MnCo2Ni3 in #12 by DFT (PBEsol) => calculated band gap 0.00 eV